DFT results

r2SCAN meta-GGA predicts that Sn2K2Se5 [C2/c] has a shortest K–X distance (X in the first shell) of 3.284 angstrom and a longest K bond length in the first coordination shell of 4.253 angstrom. DFT (PBEsol) predicts that CuKH3 [I4/mcm] (+2.4% [110] uniaxial strain, lateral dimensions fixed) has a shortest K–X distance (X in the first shell) of 2.692 angstrom and a longest K bond length in the first coordination shell of 2.864 angstrom. DFT (PBE) predicts that La2KRbTe4 [C2/m] has a shortest K–X distance (X in the first shell) of 3.631 angstrom and a longest K bond length in the first coordination shell of 3.652 angstrom.